Compound & System & Functional & Remark & O K-edge XAS onset shift vs. the same atom in the defect-free structure [eV] & O K-edge XANES centroid shift (same atom, with defect minus without) [eV] \\
\hline
amorphous Ga$_{2}$O$_{3}$ & O atom (neighbours Ga at 1.77 Å (which has 4 O), Ga at 1.94 Å (3 O), Ga at 1.95 Å (6 O); 3.23 Å from the defect) at an O vacancy (charge 0; the missing O was bonded to 3 Ga; nearest metals Ga at 1.7 Å, Ga at 1.9 Å, Ga at 3.1 Å, Ga at 3.2 Å and Ga at 3.7 Å) & r2SCAN with a full core hole & such values missed their lab check; a learned potential made the glass; includes a lasting rearrangement of the glass & -0.51 & 0.09 \\
amorphous InGaZnO$_{4}$ & O atom (neighbours Ga at 1.87 Å (which has 4 O), Zn at 2.09 Å (3 O), In at 2.09 Å (6 O); 3.26 Å from the defect) at an O vacancy (charge 0; the missing O was bonded to 2 Ga and 1 Zn; nearest metals Ga at 2.3 Å, Zn at 2.7 Å, Ga at 3.1 Å, Ga at 3.2 Å and Zn at 3.5 Å) & r2SCAN with a full core hole & such values missed their lab check; a learned potential made the glass; includes a lasting rearrangement of the glass & -0.87 & -0.09 \\
amorphous In-Ga-Zn-O (In:Ga:Zn = 4:1:1) & O atom (neighbours In at 2.06 Å (which has 5 O), In at 2.12 Å (5 O), In at 2.14 Å (5 O); 2.24 Å from the defect) at an O vacancy (charge +2; the missing O was bonded to 4 In; nearest metals In at 2.3 Å, In at 2.3 Å, In at 2.5 Å, In at 2.6 Å and Ga at 3.7 Å) & r2SCAN with half a core hole & such values missed their lab check; a learned potential made the glass & -0.09 & -0.22 \\
amorphous In-Ga-Zn-O (In:Ga:Zn = 2:1:2) & O atom (of a hydroxyl; neighbours Ga at 1.88 Å (which has 4 O), Zn at 2.03 Å (4 O), Zn at 2.14 Å (6 O); H at 1.020 Å; 1.02 Å from the defect) at interstitial H (charge +1; as a hydroxyl; nearest metals Ga at 2.3 Å, Ga at 2.3 Å, Zn at 2.7 Å, In at 2.8 Å and Zn at 3.0 Å) & r2SCAN with a full core hole & such values missed their lab check; a learned potential made the glass & 1.19 & 1.20 \\